B20 BeAu, r²SCAN geometry by r²SCAN + Boltzmann transport with a constant mean free path (remark: not checked against measurements) → transverse orbital magnetoresistance Δρ/ρ (averaged over three axes, with field times mean free path at 100 T nm) 1.9 %, transverse orbital magnetoresistance Δρ/ρ (averaged over three axes, with field times mean free path at 1000 T nm) 61 %, longitudinal orbital magnetoresistance Δρ/ρ (averaged over three axes, with field times mean free path at 100 T nm) 0.90 %, longitudinal orbital magnetoresistance Δρ/ρ (averaged over three axes, with field times mean free path at 1000 T nm) 24 %
A15 Mo3Ge, r²SCAN geometry by PBEsol + Boltzmann transport with a constant mean free path (remark: not checked against measurements) → transverse orbital magnetoresistance Δρ/ρ (averaged over three axes, with field times mean free path at 100 T nm) 2.1 %, transverse orbital magnetoresistance Δρ/ρ (averaged over three axes, with field times mean free path at 1000 T nm) 38 %, longitudinal orbital magnetoresistance Δρ/ρ (averaged over three axes, with field times mean free path at 100 T nm) 0.34 %, longitudinal orbital magnetoresistance Δρ/ρ (averaged over three axes, with field times mean free path at 1000 T nm) 3.4 %
rock salt SnSb, r²SCAN geometry by PBEsol + Boltzmann transport with a constant mean free path (remark: not checked against measurements; without dispersion, so weakly bound layers or chains may lie too far apart) → transverse orbital magnetoresistance Δρ/ρ (averaged over three axes, with field times mean free path at 100 T nm) 1.1 %, transverse orbital magnetoresistance Δρ/ρ (averaged over three axes, with field times mean free path at 1000 T nm) 25 %, longitudinal orbital magnetoresistance Δρ/ρ (averaged over three axes, with field times mean free path at 100 T nm) 0.22 %, longitudinal orbital magnetoresistance Δρ/ρ (averaged over three axes, with field times mean free path at 1000 T nm) 6.6 %
hexagonal intermetallic CaAuBi [#186], r²SCAN geometry by r²SCAN + Boltzmann transport with a constant mean free path (remark: not checked against measurements; without dispersion, so weakly bound layers or chains may lie too far apart; its Fermi surface is small, so slight doping could change this greatly) → transverse orbital magnetoresistance Δρ/ρ (averaged over three axes, with field times mean free path at 100 T nm) 6.8 %, transverse orbital magnetoresistance Δρ/ρ (averaged over three axes, with field times mean free path at 1000 T nm) 170 %, longitudinal orbital magnetoresistance Δρ/ρ (averaged over three axes, with field times mean free path at 100 T nm) 2.9 %, longitudinal orbital magnetoresistance Δρ/ρ (averaged over three axes, with field times mean free path at 1000 T nm) 25 %
rhombohedral intermetallic NaLi5Sn4 [#160], r²SCAN geometry by HSE06 + Boltzmann transport with a constant mean free path (remark: not checked against measurements) → transverse orbital magnetoresistance Δρ/ρ (averaged over three axes, with field times mean free path at 100 T nm) 2.3 %, transverse orbital magnetoresistance Δρ/ρ (averaged over three axes, with field times mean free path at 1000 T nm) 54 %, longitudinal orbital magnetoresistance Δρ/ρ (averaged over three axes, with field times mean free path at 100 T nm) 1.2 %, longitudinal orbital magnetoresistance Δρ/ρ (averaged over three axes, with field times mean free path at 1000 T nm) 22 %
hexagonal intermetallic Ba3Al5 [#194], r²SCAN geometry by HSE06 + Boltzmann transport with a constant mean free path (remark: not checked against measurements) → transverse orbital magnetoresistance Δρ/ρ (averaged over three axes, with field times mean free path at 100 T nm) 3.1 %, transverse orbital magnetoresistance Δρ/ρ (averaged over three axes, with field times mean free path at 1000 T nm) 49 %, longitudinal orbital magnetoresistance Δρ/ρ (averaged over three axes, with field times mean free path at 100 T nm) 1.6 %, longitudinal orbital magnetoresistance Δρ/ρ (averaged over three axes, with field times mean free path at 1000 T nm) 20 %
tetragonal SrAuSi3 (strontium gold silicide) [#107], r²SCAN geometry by r²SCAN + SOC + Boltzmann transport with a constant mean free path (remark: not checked against measurements) → transverse orbital magnetoresistance Δρ/ρ (averaged over three axes, with field times mean free path at 100 T nm) 1.2 %, transverse orbital magnetoresistance Δρ/ρ (averaged over three axes, with field times mean free path at 1000 T nm) 18 %, longitudinal orbital magnetoresistance Δρ/ρ (averaged over three axes, with field times mean free path at 100 T nm) 0.46 %, longitudinal orbital magnetoresistance Δρ/ρ (averaged over three axes, with field times mean free path at 1000 T nm) 4.4 %
CsCl-type CdLu [#221], r²SCAN geometry by r²SCAN + SOC + Boltzmann transport with a constant mean free path (remark: not checked against measurements) → transverse orbital magnetoresistance Δρ/ρ (averaged over three axes, with field times mean free path at 100 T nm) 1.0 %, transverse orbital magnetoresistance Δρ/ρ (averaged over three axes, with field times mean free path at 1000 T nm) 23 %, longitudinal orbital magnetoresistance Δρ/ρ (averaged over three axes, with field times mean free path at 100 T nm) 0.12 %, longitudinal orbital magnetoresistance Δρ/ρ (averaged over three axes, with field times mean free path at 1000 T nm) 3.7 %
hexagonal intermetallic Hf3Nb2Ga3 [#193], r²SCAN geometry by r²SCAN + Boltzmann transport with a constant mean free path (remark: not checked against measurements) → transverse orbital magnetoresistance Δρ/ρ (averaged over three axes, with field times mean free path at 100 T nm) 3.0 %, transverse orbital magnetoresistance Δρ/ρ (averaged over three axes, with field times mean free path at 1000 T nm) 61 %, longitudinal orbital magnetoresistance Δρ/ρ (averaged over three axes, with field times mean free path at 100 T nm) 1.5 %, longitudinal orbital magnetoresistance Δρ/ρ (averaged over three axes, with field times mean free path at 1000 T nm) 24 %
orthorhombic intermetallic LuNiGa2 [#63], r2SCAN-optimized geometry with lattice parameters a < c < b by PBEsol + Boltzmann transport with a constant mean free path (remark: not checked against measurements) → transverse orbital magnetoresistance Δρ/ρ (averaged over three axes, with field times mean free path at 100 T nm) 1.4 %, transverse orbital magnetoresistance Δρ/ρ (averaged over three axes, with field times mean free path at 1000 T nm) 26 %, longitudinal orbital magnetoresistance Δρ/ρ (averaged over three axes, with field times mean free path at 100 T nm) 0.37 %, longitudinal orbital magnetoresistance Δρ/ρ (averaged over three axes, with field times mean free path at 1000 T nm) 8.9 %
hexagonal intermetallic SrIn2 [#194], r²SCAN geometry by HSE06 + Boltzmann transport with a constant mean free path (remark: not checked against measurements) → transverse orbital magnetoresistance Δρ/ρ (averaged over three axes, with field times mean free path at 100 T nm) 3.9 %, transverse orbital magnetoresistance Δρ/ρ (averaged over three axes, with field times mean free path at 1000 T nm) 150 %, longitudinal orbital magnetoresistance Δρ/ρ (averaged over three axes, with field times mean free path at 100 T nm) 0.98 %, longitudinal orbital magnetoresistance Δρ/ρ (averaged over three axes, with field times mean free path at 1000 T nm) 8.9 %
tetragonal SrPd2P2 (strontium palladium phosphide) [#139], r²SCAN geometry by LAK + Boltzmann transport with a constant mean free path (remark: not checked against measurements) → transverse orbital magnetoresistance Δρ/ρ (averaged over three axes, with field times mean free path at 100 T nm) 0.25 %, transverse orbital magnetoresistance Δρ/ρ (averaged over three axes, with field times mean free path at 1000 T nm) 13 %, longitudinal orbital magnetoresistance Δρ/ρ (averaged over three axes, with field times mean free path at 100 T nm) 0.19 %, longitudinal orbital magnetoresistance Δρ/ρ (averaged over three axes, with field times mean free path at 1000 T nm) 11 %